Formula	Space group	System	Theory	Remark	Result
CHCO* → CH* + CO* on Ni(111)	-	-	RPBE//rev-vdW-DF2	-	activation energy (E_a) relative to the adsorbed reactant state 0.24 eV
CaNi2Si	P6_3/mmc	-	RPBE	not checked against measurements	λ_e-ph 0.340; a-axis transport EPC constant 0.337; λ_tr,c 0.312; logarithmically averaged phonon energy ħω_log 18.1 meV
an isolated pair of neutral Na and Os atoms	-	lowest electronic state found, head-on collision, by centre-of-mass energy	scalar-relativistic Hartree-Fock	not checked against measurements; lacks spin-orbit coupling, which matters here	internuclear separation at closest approach for E = 1 eV 2.284 Å; internuclear separation at closest approach for E = 3 eV 1.947 Å; internuclear separation at closest approach for E = 10 eV 1.594 Å; internuclear separation at closest approach for E = 30 eV 1.292 Å; internuclear separation at closest approach for E = 100 eV 1.001 Å
non-crystalline HfO2 with 6.7 surface OH groups per square nanometer	-	reaction Hf(NMe2)4 → HfC8H24N4(H)* (in which the surface's O-H bond parts, with what it took from the surface in brackets; Hf(NMe2)4 = tetrakis(dimethylamido)hafnium) at a full inhibitor layer of methoxytrimethylsilane (bound by SiMe3(OMe) + H* → SiC3H9* + CH4O; 2.5 per nm²), less one molecule per cell,, A = 1.19 nm² per cell	optB88-vdW//r2SCAN+rVV10	not checked against measurements; one patch of a glass that a learned potential made	E(adsorbed products) − E(separated reactants) -1.66 eV
Sn in place of one Ni atom 3.8 Å below the Ni-terminated δ-Ni2Si(100) surface	-	axes b < a < c, Sn relaxes off the site	RPBE on rescaled rev-vdW-DF2 geometries	the same calculation in rev-vdW-DF2 missed its lab check on pure metals; the clean slab may be magnetic; a host atom moved far off its site	substitution energy (Sn taken from solid α-Sn, Ni returned to ferromagnetic solid Ni) 2.57 eV
strontium-doped ZrO2, antipolar orthorhombic phase (Pbca), 3.12% of cation sites doped, 1.56% of oxygen sites vacant as compensation	-	+3% biaxial strain relative to the polar phase's (111) plane, lowest-energy orientation for this phase, one Zr31SrO63 SQS cell	DFT (LDA)	not checked against measurements	smallest pseudocubic lattice constant 5.078 Å; length of the middle pseudocubic axis 5.111 Å; longest pseudocubic axis 5.284 Å
gas-phase reaction BiH2(NHMe) → BiH + MeNH2	-	-	transition-state theory on PBE0-D3(BJ)	not checked against measurements; the products need a change of spin	log10 of the HPL rate constant k∞ in s⁻¹ at 200 °C -2.4; log10 of the HPL rate constant k∞ in s⁻¹ at 300 °C 0.4; log10 of the HPL rate constant k∞ in s⁻¹ at 400 °C 2.3
cyclo[CH2CH2CH2CH2CH2CH2] on the Si termination of tetragonal MoSi2(112)	-	-	rev-vdW-DF2	this method missed its lab check on binding energies	harmonic Gibbs free energy of adsorption at 10 Pa and 200 °C 0.66 eV; harmonic Gibbs free energy of adsorption at 10 Pa and 300 °C 0.88 eV; harmonic Gibbs free energy of adsorption at 10 Pa and 400 °C 1.10 eV
an extra Na atom in amorphous SiO2 of low density	-	charge 0, mean over cells' lowest sites	DFT-r2SCAN	the glass is a bond-switching model; charge or spin leaves the guest in some cells	Bader charge of Na 0.72 e; total magnetic moment 1 μB
individual Re atom on the (211) surface of W	-	-	RPBE	the same calculation in r2SCAN+rVV10 missed its lab check on metal adatoms	E_b of the adatom relative to the free atom (negative = bound) -6.386 eV
a-Al2O3/a-InGa3Zn2O8 stack	-	O atom (bonded to 2 Ga at 1.91 to 1.93 Å and 1 Zn at 1.98 Å; 4.2 Å into the amorphous InGa3Zn2O8 from the interface) in a stack	PBEsol ΔSCF on HSE06 geometries	atoms' shifts narrowly missed their lab check; one small model of the interface	O 1s chemical shift from the average binding energy in the bulk-like region of the amorphous InGa3Zn2O8 0.72 eV; initial-state component of the oxygen 1s chemical shift from the mean peak position inside the amorphous InGa3Zn2O8 0.77 eV; total minus initial-state O 1s core-level shift (both relative to the mean line inside the amorphous InGa3Zn2O8) -0.05 eV
0.25 ML O(hcp)/Ru(0001)-(2×2)	-	Si atom (bonded to H and 3 N) of intact adsorbed SiH(NMe2)3, coverage = 0.99/nm2	PBEsol ΔSCF on r2SCAN+rVV10 geometries	its lab check passed, but had no case like this; at best metastable, as a reacted form is lower	BE(Si 2p3/2) relative to the Fermi edge with single-line experimental calibration 101.30 eV
paired Y_Hf and V_O at the 180° DW on (100) in o-HfO2 (Pca2_1)	-	wall without tetragonal-mode reversal or polar-layer shift, moving with O kept inside its metal tetrahedron, one q = +1 complex per 51 Å² of wall, located at (0, 0, 0) and (0.25, -0.25, 0.25) in the non-polar parent cell, 3-fold O site	r2SCAN+rVV10	not checked against measurements; the defect changes its form as the wall passes; a layer can be half reversed, so the wall's places are only nominal; the wall slides freely from some places; the fixed cell favours places midway through a step; depends on the cell's width; uncorrected for its images' field, which can attract the wall	highest overall energy barrier for domain-wall motion past the defect in the easier direction 0.881 eV; maximum cumulative energy rise as the domain wall passes the defect, harder direction 1.019 eV
gas-phase dissociative ionization e⁻ + GaMe2(CH2tBu) → GaMe2 + CH2tBu⁺ (rearranged) + 2 e⁻	-	-	r2SCAN-D4//ωB97X-D3(BJ)	not checked against measurements	0 K thermochemical limit for the reaction 9.32 eV
interstitial H in amorphous In-Ga-Zn oxide (In:Ga:Zn = 2:1:1)	-	171-atom sample no. 8	HISS	a learned potential made the glass; not checked against measurements	charge transition level ε(+1/-1) below the CBM using the lowest-energy site of each charge state (-1 state restricted to the hydride) -0.85 eV; CTL (+1/-1) depth from the CBM, most stable site at each charge -0.44 eV
gas-phase dissociation ZrCp(OH)2⁺ → Zr(OH)2 + Cp⁺	-	-	ωB97M-V//ωB97X-D3(BJ)	not checked against measurements; a ground state's spin is unsure	dissociation energy (T = 0 K) 7.07 eV